Simulation summary

r²SCAN+rVV10//rev-vdW-DF2 gives CH3O on Cp-precovered Ru(10-15) (1.8 Cp/nm²) (surface cell area 1.69 nm²) (remark: the same calculation in rev-vdW-DF2 missed its lab check on clean surfaces; the clean surface's cell may differ in width) a change in E_ads with respect to the pristine surface (positive = less strongly bound) of 0.11 eV.

r²SCAN+rVV10//rev-vdW-DF2 gives (CH3)2NNH2 on Cp-precovered Mo(110) (2.3 Cp/nm²) (surface cell area 1.75 nm²) (remark: the same calculation in rev-vdW-DF2 missed its lab check on clean surfaces; the clean surface's cell may differ in width) a change in E_ads with respect to the pristine surface (positive = less strongly bound) of 0.72 eV.

rev-vdW-DF2 predicts that Co(CH2CHCH2)(CO)3_ad on the CoSi(100) facet terminated by both Co and Si and already bearing CH2CHCH2 at a surface density of 2.6 nm⁻² (surface cell area 1.56 nm²) (remark: this method missed its lab check on clean surfaces; an adsorbed state may be short-lived) has a change in E_ads with respect to the pristine surface (positive = less strongly bound) of 0.46 eV.